Ga-doped polar orthorhombic Hf0.5Zr0.5O2 (Pca2₁) with Ga on 6.25% of cation sites and charge-compensating vacancies on 1.56% of O sites ((001) film at -2% biaxial strain, one quasi-random Hf15Zr15Ga2O63 cell, uniform polarization reversal with oxygen crossing the cation planes, through Pbcm) was studied in DFT (PBEsol) (remark: not checked against measurements), where its switching barrier equals 121.7 meV per formula unit, its energy of the reversed state relative to the start, with the dopants left in place equals 8.2 meV per formula unit and its spontaneous polarization (half the charge switched along c) equals 69.4 μC/cm².
wurtzite ZnO, 180° DW, (11-20) wall plane, V_O at the wall (the armchair inversion boundary, charge +2, one defect per 116 Å² of wall, wall moving held flat) was studied in r2SCAN on r2SCAN+rVV10 geometries (remark: not checked against measurements; uncorrected for its images' field, which can attract the wall), where its barrier for the wall to step through the defect (easier direction) equals 0.698 eV, its barrier for the wall to step through the defect (harder direction) equals 0.698 eV, its highest overall climb for the wall to pass the defect (easier direction) equals 1.143 eV and its highest overall climb for the wall to pass the defect (harder direction) equals 1.144 eV.
Within DFT (r2SCAN), an O atom (bonded to 2 In and 1 Ga; 2.94 Å from the defect) at an O vacancy holding one H (charge -1; as H on metal; the missing O was bonded to 2 In and 1 Ga; nearest metals Ga at 2.1 Å, Ga at 2.3 Å, In at 2.6 Å, In at 2.8 Å and In at 3.5 Å) in InGaZnO4 (amorphous) (remark: such values missed their lab check; a learned potential made the glass; it may ionize in a larger cell; metals trap two of the electrons, and in HSE06 such forms are almost never as stable as charge +1) is found to have a quadrupole coupling C_Q of ¹⁷O of 4.82 MHz and a field-gradient asymmetry η of 0.22.
A vacancy of Hf in HfSiO4 (I41/amd) (net spin 2 μB at charge +2 and 1 μB at charge +1, in a metastable form at charge +1) was studied in DFT (r2SCAN) (remark: one charge would lose its carrier to a band; such values missed their lab check), where its effective phonon energy (charge +2, along the +2/+1 configuration coordinate) equals 29 meV, its relaxation energy (charge +1, from the geometry of charge +2) equals 0.81 eV, its Huang Rhys factor (charge +1, from the geometry of charge +2) equals 18, its effective phonon energy (charge +1, along the +2/+1 configuration coordinate) equals 35 meV and its emission width at 0 K (electron capture at charge +2) equals 0.47 eV.
Within r2SCAN+rVV10, the reaction TiCl4 → TiCl3* + Cl* at a full inhibitor layer of acetylacetone (enol) (bound by Hacac → C5H7O2* + ½ H2; 2.5 per nm²), less one molecule per cell, on bare Ru(0001) (1.57 nm² cell) (remark: not checked against measurements; from a constrained structure, not a true saddle; other bonds change too) is found to have a transition-state energy (relative to the separated reactants) of -2.24 eV and a shift of the transition-state energy by the inhibitor (inhibited less uninhibited surface, each at its best site) of 1.08 eV.
The reaction O-H* + HfCp(NMe2)3 → O-Hf(C5H5)(NMe2)2* + HNMe2 (HfCp(NMe2)3 = (cyclopentadienyl)tris(dimethylamido)hafnium) at a full inhibitor layer of 3-hexyne (bound by hexyne + H* → C6H11*; 2.5 per nm²), less one molecule per cell, on amorphous HfO2 with 6.7 OH per nm² (1.19 nm² cell) was studied in HSE06-D3(BJ)//r2SCAN+rVV10 (remark: not checked against measurements; one patch of a glass that a learned potential made), where its transition-state energy (relative to the separated reactants) equals -0.45 eV, its activation barrier (from the adsorbed state) equals 0.78 eV and its shift of the transition-state energy by the inhibitor (inhibited less uninhibited surface, each at its best site) equals 1.30 eV.
Mo50Al50 in the amorphous state (melt-quenched) was studied in DFT (PBEsol) (remark: a learned potential made the glass), where its typical distance from Al to the nearest Al equals 2.60 Å, its typical distance from Al to the nearest Mo equals 2.61 Å and its typical distance from Mo to the nearest Mo equals 2.56 Å.
Within HISS, an O dangling bond (backed by one Si) with Cl in place of the O near the interface of SiO2 on Si(001) (model 3) (5.4 Å into the amorphous SiO2 from interface 1) (remark: one site in one model; shallow levels aren't counted) is found to have a stable charge across the gap of Si of 0.00 e.